ωB97X-D3(BJ) predicts that gaseous W(SiH2Br)Br4 has a dipole moment of 2.25 D.
PBE0-D3(BJ) predicts that gaseous Mo(O)H4 has a dipole moment of 2.17 D, a HOMO energy of -8.56 eV, a calculated HOMO-LUMO gap of 5.24 eV, a zero-point energy of 83.0 kJ/mol, a standard entropy at 298 K of 269 J/(mol K) and a harmonic wavenumber of the strongest infrared band of 1885 cm-1.
ωB97M-V without VV10//ωB97X-D3(BJ) predicts that gaseous SiCl3(OtBu) (name: (tert-butoxy)trichlorosilane) has a dipole moment of 2.75 D.
ωB97X-D3(BJ) predicts that gaseous Rh((CH3)3CNH)(CO)2 has a dipole moment of 1.44 D.
scalar-relativistic r2SCAN predicts that the Li + Zn system (two neutral atoms in free space) (lowest state identified, negative values mean the zinc end is negative) has a dipole moment (0.07 Å apart) of -0.08 D, a dipole moment (0.1 Å apart) of -0.01 D, a dipole moment (0.125 Å apart) of 0.10 D, a dipole moment (0.15 Å apart) of 0.19 D, a dipole moment (0.2 Å apart) of 0.24 D and a dipole moment (0.25 Å apart) of 0.17 D.
ωB97M-V without VV10//ωB97X-D3(BJ) gives gaseous TiBr (name: titanium monobromide) a dipole moment of 4.56 D.
ωB97M-V without VV10//ωB97X-D3(BJ) predicts that gaseous TiCp(NH2) (name: amido(cyclopentadienyl)titanium) has a dipole moment of 0.31 D.
PBE0-D3(BJ) predicts that gaseous AsH2(NHtBu) has a dipole moment of 1.12 D, a HOMO energy of -6.76 eV, a calculated HOMO-LUMO gap of 6.42 eV, a zero-point energy of 405.3 kJ/mol, a standard entropy at 298 K of 381 J/(mol K) and a harmonic wavenumber of the strongest infrared band of 2109 cm-1.
PBE0-D3(BJ) gives gaseous [LuEt3]2 a dipole moment of 0.55 D, a HOMO energy of -5.74 eV, a calculated HOMO-LUMO gap of 5.29 eV, a zero-point energy of 990.7 kJ/mol, a standard entropy at 298 K of 759 J/(mol K) and a harmonic wavenumber of the strongest infrared band of 3062 cm-1.
scalar-relativistic r2SCAN gives the Zr + Os system (two neutral atoms in free space) (lowest state identified, negative values mean the osmium end is negative) a dipole moment (0.8 Å apart) of -1.13 D, a dipole moment (0.9 Å apart) of -2.74 D, a dipole moment (1 Å apart) of -3.13 D, a dipole moment (1.1 Å apart) of -3.44 D, a dipole moment (1.2 Å apart) of -3.43 D and a dipole moment (1.3 Å apart) of -3.30 D.
rev-vdW-DF2 gives gaseous Rh(C5H7O3)3 (C5H7O3 has SMILES COC(=O)C=C(C)[O-]) (from the crystal with space group P-1, 2 formula units per primitive cell, hypothetical packing copied from the Al analogue) a dipole moment of 2.35 D and a mean Rh-O bond length of 2.008 Å.
scalar-relativistic r2SCAN predicts that the Ta + Os system (two neutral atoms in free space) (lowest state identified, negative values mean the osmium end is negative) has a dipole moment (1 Å apart) of -1.63 D, a dipole moment (1.1 Å apart) of -1.73 D, a dipole moment (1.2 Å apart) of -1.38 D, a dipole moment (1.3 Å apart) of -1.21 D, a dipole moment (1.4 Å apart) of -1.02 D and a dipole moment (1.5 Å apart) of -0.94 D.
scalar-relativistic r2SCAN predicts that the Mn + Ga system (two neutral atoms in free space) (lowest state identified, negative values mean the gallium end is negative) has a dipole moment (0.6 Å apart) of -4.44 D, a dipole moment (0.7 Å apart) of -5.14 D, a dipole moment (0.8 Å apart) of -5.67 D, a dipole moment (0.9 Å apart) of -5.20 D, a dipole moment (1 Å apart) of -4.43 D and a dipole moment (1.1 Å apart) of -1.11 D.
ωB97M-V without VV10//ωB97X-D3(BJ) gives gaseous NiH (name: nickel monohydride) a dipole moment of 2.69 D.
ωB97M-V without VV10//ωB97X-D3(BJ) predicts that gaseous GeMe3Br (name: bromotrimethylgermane) has a dipole moment of 2.93 D.
ωB97M-V without VV10//ωB97X-D3(BJ) gives gaseous B(OH) (name: hydroxoboron) a dipole moment of 2.98 D.
ωB97X-D3(BJ) gives gaseous Sc(N(CH3)2)Cl2 a dipole moment of 3.51 D.
PBE0-D3(BJ) gives gaseous Cu(hfac) (hfac: hexafluoroacetylacetonato) a dipole moment of 2.57 D, a HOMO energy of -7.00 eV, a calculated HOMO-LUMO gap of 4.30 eV, a zero-point energy of 176.5 kJ/mol, a standard entropy at 298 K of 475 J/(mol K) and a harmonic wavenumber of the strongest infrared band of 1197 cm-1.
scalar-relativistic r2SCAN predicts that an isolated pair of neutral Nb and Hf atoms (lowest electronic state found, positive if the Hf end is positive) has a dipole moment (1.4 Å apart) of -0.01 D, a dipole moment (1.5 Å apart) of 0.21 D, a dipole moment (1.6 Å apart) of 0.38 D, a dipole moment (1.8 Å apart) of -1.45 D, a dipole moment (2 Å apart) of -1.25 D and a dipole moment (2.2 Å apart) of -1.21 D.
rev-vdW-DF2 gives gaseous Hf(C7H7)(C5H4Me) (C7H7 has SMILES C1=CC=C[CH-]C=C1) (from the crystal with space group P21/c, 4 formula units per primitive cell, hypothetical packing copied from the Zr analogue) a dipole moment of 2.34 D and a mean Hf-C bond length of 2.373 Å.
ωB97M-V without VV10//ωB97X-D3(BJ) predicts that gaseous MoCl3(OiPr) (name: trichloro(isopropoxo)molybdenum) has a dipole moment of 4.37 D.
PBE0-D3(BJ) gives gaseous Pd(CO)3 a dipole moment of 0.00 D, a HOMO energy of -7.57 eV, a calculated HOMO-LUMO gap of 5.09 eV, a zero-point energy of 57.5 kJ/mol, a standard entropy at 298 K of 378 J/(mol K) and a harmonic wavenumber of the strongest infrared band of 2146 cm-1.
PBE0-D3(BJ) predicts that gaseous IrCl4 (remark: a ground state's spin is unsure) has a dipole moment of 0.00 D, a HOMO energy of -8.72 eV, a calculated HOMO-LUMO gap of 2.99 eV, a zero-point energy of 13.2 kJ/mol, a standard entropy at 298 K of 379 J/(mol K) and a harmonic wavenumber of the strongest infrared band of 400 cm-1.
ωB97X-D3(BJ) gives gaseous Pt(SiCl2CH3)(CH3)(cod) (cod: 1,5-cyclooctadiene) a dipole moment of 6.28 D.